Q: What does r2SCAN ΔSCF on r2SCAN+rVV10 geometries give for an O atom (in OH; bonded to H, and to Si of the surface; accepting an H bond from O) of reacted H2O2 (split into 2 × OH (on Si)) on Si(100)-(2×1):F with F–Si–Si–F dimers (coverage 0.85 per nm²) (remark: not checked against measurements; other products may be lower)?
A: The chemical shift ΔE_b of the O 1s photoelectron line, referred to O attached to H and a second O in gas-phase H2O2 is -1.61 eV, the initial-state part of the O 1s shift (relative to O bonded to H and O in gaseous H2O2) is 0.90 eV and the final-state (screening) part of the O 1s shift (relative to O bonded to H and O in gaseous H2O2) is -2.51 eV.

Task: estimate the r2SCAN result for CaNiN (calcium nickel nitride) (P4_2/mmc) (remark: not checked against measurements).
Answer: aa component of the squared intraband plasma frequency, (ħω_p,aa)² 24.4 eV² and cc component of the squared intraband plasma frequency, (ħω_p,cc)² 0.671 eV²

Task: estimate the ωB97M-V//ωB97X-D3(BJ) result for the gas-phase dissociative electron attachment e⁻ + Si(vinyl)F2 → Si(vinyl)F + F⁻ (remark: not checked against measurements).
Answer: thermochemical threshold E_th(0 K) 1.53 eV

Q: What does RPBE//r2SCAN+rVV10 give for the etch step *ReO + *O → ReO2(g) (the Re is an adatom, and takes O from the terrace) on O-covered Re(0001) (1.0 O atoms per nm² on the terrace) (1.05 nm² cell) (remark: not checked against measurements; the open-shell product is less sure)?
A: The overall reaction energy to the desorbed products is 4.36 eV, the product desorption energy is 3.95 eV and the energy to desorb the gaseous product from its lowest-energy adsorbed form found is 4.52 eV.

Q: What does harmonic transition-state theory on optB88-vdW//rev-vdW-DF2 give for the elementary step cyclo-C6* → open-chain C6* over Ir(111) (chain-C6: a chain of bare carbon atoms, ring-C6: a ring of bare carbon atoms) (remark: the same calculation in rev-vdW-DF2 missed its lab check on barriers)?
A: The log₁₀ of the forward rate constant k_f (s⁻¹) at 200 °C is -0.6, the log₁₀ of the forward rate constant k_f (s⁻¹) at 300 °C is 1.9, the log₁₀ of the forward rate constant k_f (s⁻¹) at 400 °C is 3.8 and the base-10 logarithm of the reverse reaction rate constant in s⁻¹ at 300 °C is -1.2.

Q: What does harmonic transition-state theory on rev-vdW-DF2 give for the reaction CH3CCCCH* + O* → CH2CCCCH* + OH* on Mo(110) (remark: this method missed its lab check on barriers)?
A: The log₁₀(k_1/s⁻¹), forward step, per site with θ = 1 for each adsorbed reactant, T = 200 °C is -2.8, the log₁₀(k_1/s⁻¹), forward step, per site with θ = 1 for each adsorbed reactant, T = 300 °C is -0.1, the log₁₀(k_1/s⁻¹), forward step, per site with θ = 1 for each adsorbed reactant, T = 400 °C is 1.8 and the log₁₀(k_−1/s⁻¹), reverse step, per site with θ = 1 for each reacting adsorbate, T = 300 °C is 9.8.

Task: estimate the HSE06 result for polar orthorhombic (Pca21) ZrO2 with Ge on 3.12% of the cation sites (stress-free, one quasi-random Zr31GeO64 cell) (remark: not checked against measurements).
Answer: mean high-frequency relative permittivity 4.66

Q: What does DD-r2SCAN give for Tc on the Hf site in monoclinic hafnium oxide (net spin 1 μB at charge -2 and 0 μB at charge -3) (remark: one charge is never the lowest (negative U); a lower electronic state was found; the carrier changes its orbital on the way; one vibration describes it poorly; such barriers missed their lab check, and real ones can be far lower)?
A: The classical barrier for electron capture at charge state -2 (configuration-coordinate diagram) is 0.23 eV and the non-radiative electron-capture barrier by Marcus theory, starting from charge state -2 is 0.14 eV.

Q: What does r2SCAN molecular dynamics give for the O primary knock-on atom (PKA) in Al2O3 (alumina) (corundum structure, bonded to 4 Al, 190-atom cell at 0 K, kicked along [-0.57 1 -0.43 -0.25], 48° from pointing at a bonded neighbour, on a line that passes 1.1 Å from the O atom 4.5 Å ahead)?
A: The largest single-atom E_kin excluding the struck atom, following a recoil of 32.6 eV is 3.2 eV and the largest single-atom E_kin excluding the struck atom, following a recoil of 35.7 eV is 2.8 eV.

Task: estimate the PW6B95-D3(BJ)//ωB97X-D3(BJ) result for the gas-phase reaction Si(CH3)3(N(CH3)2) + Si(OCH3)(OSiH3)3 → Si(CH3)3(OSi(OSiH3)3) + N(CH3)3 (second reactant: a molecular model of a methoxy group; surface modeled: silica) (remark: not checked against measurements).
Answer: enthalpy change from reactants to products at 298 K -115.7 kJ/mol

Q: What does r2SCAN give for Ti on the Al sublattice at the Σ5 (310)[001] symmetric tilt GB of θ-phase CuAl2 (one solute atom per 0.91 nm²) (remark: not checked against measurements)?
A: The change in ideal work of separation per segregant atom, Rice-Wang thermodynamic model, segregant at its most favourable site on either fracture surface (negative if embrittling) is 0.49 eV, the change in ideal work of separation per area, solute in its most stable free-surface site on either side is 0.09 J m⁻² and the E(solute at its most stable site on either fracture surface) − E(solute substituted in bulk CuAl2) is -0.02 eV.

Q: What does rev-vdW-DF2 give for Ti(N(CH3)2)2(C2H5)Cl adsorbed on Al-terminated Al3Ti(110) (remark: this method missed its lab check)?
A: The formation energy referenced to solid Ti and gas-phase CH4, NH3, HCl and H2 is 0.83 eV.